Simulation summary

[r2SCAN+rVV10] amorphous SiO2 with 4.1 OH per nm², reaction O-H* + Cu(hfac)2 → O-Cu(hfac)* + Hhfac (Cu(hfac)2 = bis(hexafluoroacetylacetonato)copper) at a full inhibitor layer of (dimethylamino)trimethylsilane (bound by SiMe3(NMe2) + H* → SiC3H9* + C2H7N; 2.8 per nm²), 1.45 nm² cell (remark: not checked against measurements; one patch of a glass that a learned potential made; the slab has a lower form): transition-state energy referenced to the reactants at infinite separation = 1.30 eV, transition-state destabilization by the inhibitor (positive if raised), inhibited minus uninhibited surface at their respective best sites = 1.74 eV, reaction energy to the adsorbed products, relative to the separated reactants = 1.14 eV, energy of the separated products relative to the separated reactants = 0.64 eV
[optB88-vdW//r2SCAN+rVV10] amorphous HfO2 with 6.7 OH per nm², reaction O-H* + GaCl3 → O-GaCl2* + HCl at a full inhibitor layer of (dimethylamino)trimethylsilane (bound by SiMe3(NMe2) + H* → SiC3H9* + C2H7N; 2.5 per nm²), 1.19 nm² cell (remark: not checked against measurements; from a constrained structure, not a true saddle; one patch of a glass that a learned potential made; the top may be a constrained point on the way into the layer): transition-state energy referenced to the reactants at infinite separation = -0.46 eV, transition-state destabilization by the inhibitor (positive if raised), inhibited minus uninhibited surface at their respective best sites = 0.63 eV
[r2SCAN+rVV10] bare ruthenium(0001), reaction [C6H5O]* + Hf(NMe2)4 → NMe2* + [C6H5O]Hf(NMe2)3* (Hf(NMe2)4 = tetrakis(dimethylamido)hafnium) at a full inhibitor layer of phenol (bound by phenol → C6H5O* + ½ H2; 2.5 per nm²), in-plane cell area 1.57 nm² (remark: not checked against measurements; an unconfirmed saddle): transition-state energy referenced to the reactants at infinite separation = 0.65 eV, reaction barrier from the adsorbed state = 1.58 eV
[optB88-vdW//r2SCAN+rVV10] clean TiN(100), reaction Ru(tmm)(CO)3 → Ru(tmm)(CO)2* + CO* (Ru(tmm)(CO)3 = tricarbonyl(trimethylenemethane)ruthenium) at a full inhibitor layer of pinacolborane (bound by HBpin → HBpin*; 2.2 per nm²), less one molecule per cell,, in-plane cell area 1.78 nm² (remark: not checked against measurements; an unconfirmed saddle; its electronic state is in doubt; the inhibitors move aside, over an unknown barrier): transition-state energy referenced to the reactants at infinite separation = -0.77 eV, reaction barrier from the adsorbed state = 0.52 eV, transition-state destabilization by the inhibitor (positive if raised), inhibited minus uninhibited surface at their respective best sites = -0.19 eV
[rev-vdW-DF2//r2SCAN+rVV10] bare copper(100), reaction Ru(tmm)(CO)3 → Ru(tmm)(CO)2* + CO* (Ru(tmm)(CO)3 = tricarbonyl(trimethylenemethane)ruthenium) at a full inhibitor layer of (dimethylamino)trimethylsilane (bound by SiMe3(NMe2) → SiC5H14N* + ½ H2; 2.0 per nm²), in-plane cell area 1.01 nm² (remark: not checked against measurements): transition-state energy referenced to the reactants at infinite separation = 1.39 eV, reaction barrier from the adsorbed state = 1.87 eV, transition-state destabilization by the inhibitor (positive if raised), inhibited minus uninhibited surface at their respective best sites = 1.89 eV, reaction energy to the adsorbed products, relative to the separated reactants = 0.80 eV
[rev-vdW-DF2//r2SCAN+rVV10] bare tungsten(110), reaction Hf(NMe2)4 → C8H23HfN4* + H* (by C-H scission; Hf(NMe2)4 = tetrakis(dimethylamido)hafnium) at a full inhibitor layer of 1-octanethiol (bound by OctSH → C8H17S* + ½ H2; 6.1 per nm²), in-plane cell area 1.48 nm² (remark: not checked against measurements; from a constrained structure, not a true saddle): transition-state energy referenced to the reactants at infinite separation = 11.94 eV, reaction barrier from the adsorbed state = 12.37 eV, transition-state destabilization by the inhibitor (positive if raised), inhibited minus uninhibited surface at their respective best sites = 14.98 eV